Computed values

Within DFT-r2SCAN, tetragonal CdPbP<sub>2</sub> (#122) is found to have an elastic constant C44 of 36.34 GPa, a Poisson's ratio (Hill average) of 0.297, a longitudinal speed of sound in a polycrystal of 3.950 km/s, a transverse speed of sound in a polycrystal of 2.123 km/s and an elastic Debye temperature of 235.0 K.
tetragonal Sc<sub>2</sub>TiSiC (#123) was studied in DFT-PBEsol, where its bulk modulus equals 131 GPa.
trigonal BeZn<sub>5</sub>Te<sub>6</sub> (#156) was studied in DFT-PBEsol, where its volume equals 26.9 Å³/atom.
Within DFT-HSE06, CoAl2Si (P63/mmc) (remark: doubtful: the cell is unstable against strain in DFT) is found to have an elastic constant C11 of 190.1 GPa, an elastic constant C12 of 239.0 GPa, an elastic constant C13 of 72.02 GPa, an elastic constant C33 of 256.0 GPa and an elastic constant C44 of 70.82 GPa.